{"compound": "β-Si3N4(0001) with 6.0 NH2 and 6.0 NH per nm²", "system": "etch step (*N)2(*NH)SiF + HF(g) + H2O(g) → (*N)2SiF2···*NH2 + H2O(g) (HF adding across the Si-N back bond (to *NH), with H2O as the proton's relay; biaxially strained by -4%), 1.38 nm² cell", "method": "transition-state theory on RPBE//r2SCAN+rVV10", "remark": "r2SCAN+rVV10 missed its lab check on barriers; other bonds change too", "log10 of the rate constant of crossing the barrier in s⁻¹ (from the adsorbed state, 25 °C)": -15.3, "log10 of the rate constant of crossing the barrier in s⁻¹ (from the adsorbed state, 250 °C)": -3.5, "log10 of the rate constant of crossing the barrier in s⁻¹ (from the adsorbed state, 600 °C)": 2.7}
{"compound": "(101) face of α-cristobalite (SiO2) bearing 4.9 single silanols (≡Si–OH) per square nanometre", "system": "reaction O-SiH2(NMe2)* + NH3 → O-SiH2(NH2)* + HNMe2 (co-reactant's ligand exchange; following O-H* + SiH2(NMe2)2 → O-SiH2(NMe2)* + HNMe2; the grafted Si is bonded to one O of the surface), 1.63 nm² supercell", "method": "transition-state theory on HSE06-D3(BJ)//r2SCAN+rVV10", "remark": "r2SCAN+rVV10 missed its lab check on barriers; a higher saddle may lie on the way", "log10 of the rate constant of crossing the barrier in s⁻¹ (from the adsorbed state, 300 °C)": 3.6, "log10 of the rate constant of crossing the barrier in s⁻¹ (from the adsorbed state, 400 °C)": 4.6}
{"compound": "otherwise clean germanium(001)-2×1, strained by −3.0% in-plane", "system": "reaction SiH2* → SiH* + H* (decomposition of an adsorbed fragment; the group's H moves to a surface Ge atom that is bonded to its site) bridging neighbouring atoms of two dimers in one row (Ge and Ge), 2.41 nm² surface cell", "method": "transition-state theory on RPBE//r2SCAN+rVV10", "remark": "r2SCAN+rVV10 missed its lab check on barriers; a state with two lone dangling bonds may have a lower, spin-polarized form", "log10 of the rate constant of crossing the barrier in s⁻¹ (300 °C)": 3.5, "log10 of the rate constant of crossing the barrier in s⁻¹ (400 °C)": 4.9, "log10 of the rate constant of crossing the barrier in s⁻¹ (500 °C)": 6.0}